Calculated properties

r2SCAN on HSE06 geometries run on α-quartz silicon(IV) oxide, Al–F defect pair (Al_Si–F_O), charge -1, spin 1/2, about C1 symmetry, nucleus: O with 2 Si at 1.61 to 1.65 Å, 1.65 Å from the atom with the most spin (remark: this charge is never the stable one; in a test radical the isotropic part was over 25% off the all-electron value) finished: isotropic ¹⁷O hyperfine coupling a = -88.4 MHz, axial ¹⁷O hyperfine coupling b (A∥ = a + 2b) = -17.4 MHz
LDA run on monoclinic P21/c HfO2 doped with 6.25% Si on the cation sites, epitaxially strained to the (111) plane of the polar phase at 0% biaxial strain, in its own lowest-energy orientation, single Hf30Si2O64 SQS (remark: not checked against measurements; the monoclinic phase is strongly distorted) finished: energy relative to the polar Pca21 film = 22.2 meV per formula unit
r2SCAN+rVV10 run on P21/c monoclinic phase of Hf0.75Zr0.25O2 with Al dopants at 12.5% of cation sites and charge-neutralizing O vacancies at 3.12% of sites, fully relaxed, single Hf21Zr7Al4O62 SQS (remark: not checked against measurements) finished: Hill bulk modulus = 201 GPa, Hill shear modulus = 82 GPa
HSE06 on r2SCAN+rVV10 geometries run on tetragonal (P42/nmc) Hf0.5Zr0.5O2 with Ca on 3.12% of the cation sites and compensating vacancies on 1.56% of the O sites, clamped to the polar phase's (111) plane at -1% biaxial strain, in its own lowest orientation, one quasi-random Zr16Hf15CaO63 cell (remark: not checked against measurements; the tetragonal cell is distorted, and is tetragonal only on average) finished: calculated band gap (counting any defect levels) = 5.6 eV
PBE0-D3(BJ)//ωB97X-D3(BJ) run on pre-reaction adduct for gas-phase formation of MoO(OSiH3)Cl3 and HCl from MoOCl4 and SiH3OH, singlet; second reactant: a molecular model of a lone silanol, in its smallest model; surface modeled: silica (remark: not checked against measurements) finished: enthalpy at 298 K relative to the separated reactants = -51.7 kJ/mol
r2SCAN run on 4H-carborundum, C–O defect pair (C_i–O_i), 4H polytype, 0 charge state, C site with 4 Si neighbors at 1.88–1.90 Å (remark: such values missed their lab check; the frozen core may make Si's shifts 10 to 20% too large) finished: initial-state Si 2p binding-energy shift from the perfect crystal (one atom 1.3 Å from the defect's centre) = -0.10 eV, initial-state Si 2p binding-energy shift from the perfect crystal (one atom 2.3 Å from the defect's centre) = -0.28 eV, initial-state Si 2p binding-energy shift from the perfect crystal (one atom 2.6 Å from the defect's centre) = -0.26 eV, initial-state Si 2p binding-energy shift from the perfect crystal (one atom 2.8 Å from the defect's centre) = 0.57 eV, initial-state Si 2p binding-energy shift from the perfect crystal (one atom 3.0 Å from the defect's centre, the lower in value of 2 sorts there) = -0.26 eV, initial-state Si 2p binding-energy shift from the perfect crystal (one atom 3.0 Å from the defect's centre, the higher in value of 2 sorts there) = 0.13 eV
r2SCAN+rVV10 run on HfO2 in the antipolar Pbca structure, dual-substituted on the cation sublattice with 12.5% La and 12.5% Ta, fully relaxed, single Hf24La4Ta4O64 SQS (remark: not checked against measurements) finished: shortest edge of the pseudocubic cell = 5.064 Å, middle edge of the pseudocubic cell = 5.117 Å, longest edge of the pseudocubic cell = 5.262 Å
r2SCAN with HSE06 band edges run on paratellurite (tellurium(IV) oxide), substitutional H on the O site (H_O) (remark: this method missed its lab check) finished: highest stable charge = 1 e, lowest stable charge = -1 e
r2SCAN+rVV10 run on polar orthorhombic (Pca21) HfO2 with Lu on 12.5% of the cation sites and Nb on 12.5% of the cation sites, stress-free, one quasi-random Hf24Lu4Nb4O64 cell, uniform polarization reversal with oxygen crossing the cation planes, through Pbcm (remark: not checked against measurements) finished: switching barrier = 148.4 meV per formula unit, energy of the reversed state relative to the start, with the dopants left in place = 0.3 meV per formula unit, spontaneous polarization (half the charge switched along c) = 67.1 μC/cm²
HSE06 on r2SCAN geometries run on 3C-SiC (F-43m) with N on 3.7% of the C sites (1.8×10²¹ cm⁻³), periodic array of neutral dopants, at the undoped r2SCAN lattice, no spin-orbit coupling (remark: this method missed its lab check) finished: Fermi level above the valence band edge = 2.887 eV, optical effective mass of the electrons = 0.368 m_e, unscreened plasma energy = 2.59 eV
rev-vdW-DF2 run on Ti(CH3)Cl2 adsorbed on the Si-terminated C54 TiSi2(111) surface (remark: a pose that displaces a surface atom is lower) finished: shortest bond from adsorbate Ti to surface Si = 2.63 Å, shortest bond from adsorbate Ti to surface Ti = 2.84 Å, shortest bond from adsorbate C to surface Si = 2.01 Å, shortest bond from adsorbate Cl to surface Ti = 2.70 Å, Ti-C bond length within the adsorbate = 2.54 Å, Ti-H bond length within the adsorbate = 2.15 Å
r2SCAN run on interstitial F in a stack of amorphous HfO2 sandwiched between W(110) electrodes, with an excess of 6.2 O per nm², 2.2 Å from the outermost atomic plane of the electrode at interface 1, 8.8×10¹³ cm⁻² (remark: one site in one model; only its sign was checked against measurements) finished: shift of the electron barrier (positive if the effective work function rises) = 0.01 eV
HSE06 run on h-BN [P63/mmc], S on N's site (remark: this method missed its lab check on levels) finished: zero phonon line (hole capture at charge 0) = 4.00 eV, relaxation energy (hole capture at charge 0) = 0.64 eV, mean phonon energy (hole capture at charge 0) = 94 meV, lower bound on the Huang Rhys factor (hole capture at charge 0) = 6.8, classical barrier to nonradiative capture (hole capture at charge 0) = 4.43 eV, emission peak if radiative (hole capture at charge 0) = 3.36 eV
r2SCAN with semicore states run on amorphous oxide with a metal composition of In:Ga:Zn = 5:1:6, Ga atom (bonded to 4 O at 1.80 to 1.92 Å), defect-free, melt-quenched sample 4 (remark: such values missed their lab check; a learned potential made the glass) finished: quadrupole coupling C_Q of ⁷¹Ga = 24.2 MHz
PBEsol run on sulfur impurity at the CSL Σ3 (112)[1-10] symmetric tilt boundary in face-centred cubic rhodium, A = 0.71 nm² per solute (remark: only its sign in r2SCAN was checked against measurements) finished: Rice-Wang change in the work of separation per solute atom (negative if embrittling) (solute at its most stable site on either fracture surface) = -2.41 eV
transition-state theory on PBE0-D3(BJ) run on gas-phase reaction TiI4 + HF → TiFI3 + HI (remark: not checked against measurements; the barrier from the reactants' complex may be much higher) finished: log10 of the rate per molecule in s⁻¹ under 100 Pa of the co-reactant (200 °C) = 0.1, log10 of the rate per molecule in s⁻¹ under 100 Pa of the co-reactant (300 °C) = 0.7, log10 of the rate per molecule in s⁻¹ under 100 Pa of the co-reactant (400 °C) = 1.2
ωB97M-V//ωB97X-D3(BJ) run on gaseous TiCp(OH)2, name: (cyclopentadienyl)dihydroxotitanium (remark: a ground state's spin is unsure) finished: Ti 3d share of the extra electron's orbital in the relaxed anion = 82 %, C 2p share of the extra electron's orbital in the relaxed anion = 7 %, share of the extra electron's orbital in the relaxed anion that lies outside the free atoms' occupied shells = 5 %, root-mean-square radius of the extra electron's orbital in the relaxed anion = 1.3 Å
r2SCAN with HSE06 band edges run on α-calcium difluoride, H at an interstitial site (H_i) (remark: such peaks were too low in GaN) finished: emission peak if radiative (hole capture at charge -1) = 3.63 eV
r2SCAN run on amorphous oxide with a metal composition of In:Ga:Zn = 3:1:2, O atom (bonded to 2 In and 2 Zn at 1.98 to 2.16 Å), defect-free, melt-quenched sample 4 (remark: such values missed their lab check; a learned potential made the glass) finished: quadrupole coupling C_Q of ¹⁷O = -2.65 MHz, field-gradient asymmetry η = 0.64
PBE0-D3(BJ) run on gaseous Hf(CH2tBu)(NMe2)3 finished: dipole moment = 1.59 D, HOMO energy = -6.05 eV, calculated HOMO-LUMO gap = 5.72 eV, zero-point energy = 1028.2 kJ/mol, standard entropy at 298 K = 670 J/(mol K), harmonic wavenumber of the strongest infrared band = 2969 cm-1
a collision-limit estimate on r2SCAN-D4//PBE0-D3(BJ) run on the gas-phase reaction ScH3 → ScH2 + H (remark: not checked against measurements) finished: log10 of an upper bound on the high-pressure rate constant in s⁻¹ (200 °C) = -15.1, log10 of an upper bound on the high-pressure rate constant in s⁻¹ (300 °C) = -9.6, log10 of an upper bound on the high-pressure rate constant in s⁻¹ (400 °C) = -5.7
scalar-relativistic Hartree-Fock run on single gas-phase pair of neutral Na and Zn atoms, lowest electronic state found, head-on collision, vs. center-of-mass energy (remark: not checked against measurements) finished: distance of closest approach (at 1000 eV) = 0.4329 Å, distance of closest approach (at 3000 eV) = 0.2852 Å
HSE06 ΔSCF on r2SCAN geometries run on beta-trisilicon tetranitride, substitutional Ge on the Si site (Ge_Si), charge -2, atom: N with 2 Si at 1.62 Å, 1.8 Å from the defect (remark: such values missed their lab check) finished: core-level N 1s binding-energy shift (relative to the same site in the perfect crystal) = -3.58 eV, core-level N 1s binding-energy shift (relative to the mean over N's sites in the perfect crystal) = -3.88 eV
transition-state theory on rev-vdW-DF2//r2SCAN+rVV10 run on bare Ru(0001) slab, ethanethiol adsorbed, 1.01 nm² surface unit cell, gas-phase pressure of 10 Pa (remark: this method missed its lab check on desorption) finished: log10 of the equilibrium fractional coverage by the intact molecule, ignoring reactions (250 °C) = 0.0
r2SCAN with semicore states run on amorphous Ga-Zn-O with Ga:Zn = 1:1, O atom (bonded to 1 Ga and 2 Zn at 1.83 to 1.93 Å), defect-free, melt-quenched sample 2 (remark: such values missed their lab check; a learned potential made the glass) finished: quadrupole coupling C_Q of ¹⁷O = 5.02 MHz
PBEsol ΔSCF on r2SCAN geometries run on gallium monoarsenide, vacancy–H defect pair (Vac_As–H_i), charge +2, atom: Ga with 3 As at 2.39 to 2.40 Å, 2.9 Å from the defect (remark: such values missed their lab check, which had only other elements; one k-point can split like atoms by about 0.3 eV; less sure, as charge may have moved towards the hole) finished: core-level Ga 2p binding-energy shift (relative to the perfect crystal) = 0.90 eV
r2SCAN-D4/SMD//B3LYP-D4 run on cleavage of the Y–O bond by HF in water for the Y(OH)F(H2O)-OY(OH)2(H2O) cluster model of Y2O3, 3 extra explicit H2O, [etchant] = 1 M, incoming ligand coordinates to the metal first (remark: this method missed its lab check; another path, with a much lower barrier, may be taken instead; the metal has fewer neighbors than in many solids, so may react far more easily than its film; the metal may hold too few waters; ωB97M-V's barriers on metals are below measured ones; forms with a further bridge, which can be much lower, were left out) finished: Gibbs energy barrier at 25 °C (largest rise from the reactants or any minimum reached first) = 39.6 kJ/mol, log10 of the Eyring rate per bond in s⁻¹ (25 °C, 1 mol/L of etchant) = 5.9
r2SCAN run on amorphous oxide with a metal composition of In:Ga:Zn = 4:1:1, O atom (bonded to 2 In and 1 Ga; to 3 In and 1 Ga without the defect; 2.10 Å from the defect) at an O vacancy (charge 0; the missing O was bonded to 2 In, 1 Ga and 1 Zn; nearest metals Ga at 1.3 Å, In at 2.0 Å, In at 2.4 Å, Zn at 2.5 Å and In at 3.5 Å) (remark: not checked against measurements; a learned potential made the glass; with the core hole its sign may differ) finished: initial-state O 1s binding-energy shift (relative to its element's mean in the defect-free film) = 0.52 eV, initial-state O 1s binding-energy shift (relative to the same atom without the defect) = 0.33 eV
scalar-relativistic PBE0 run on an isolated pair of neutral Li and Te atoms, lowest electronic state found, classical scattering by the repulsive part of the potential, by centre-of-mass energy (remark: not checked against measurements) finished: momentum-transfer cross section (at 100 eV) = 2.27 Å², momentum-transfer cross section (at 300 eV) = 1.20 Å², momentum-transfer cross section (at 1000 eV) = 0.501 Å², momentum-transfer cross section (at 3000 eV) = 0.199 Å²
PBEsol run on elemental lead [Fm-3m], close-packed A-step edge (square microfacet) on the (111) face, vicinal model: unreconstructed (223), single-height steps, terrace width = 14.1 Å finished: lowering of the step energy by relaxation (per period) = 60 meV, number of missing neighbours per period (within 4.18 Å, beyond the terraces') = 2, step period = 3.49 Å, step height = 2.85 Å
RPBE//r2SCAN+rVV10 run on clean TiC(100) slab, etch step HF(g) → F (on 1 Ti) + H (on 1 C) (HF breaking its H-F bond), surface unit cell of 1.21 nm² (remark: not checked against measurements) finished: activation barrier (from the adsorbed state) = 0.07 eV, transition-state energy (relative to the separated reactants) = -0.08 eV, reverse barrier = 0.66 eV
BEEF-vdW on rescaled rev-vdW-DF2 geometries run on one As atom filling a monovacancy 5.2 Å beneath the Mo(111) surface (remark: the same calculation in rev-vdW-DF2 missed its lab check on pure metals) finished: substitution energy (As taken from gaseous AsH3 minus 3/2 H2, Mo returned to solid Mo) = 0.01 eV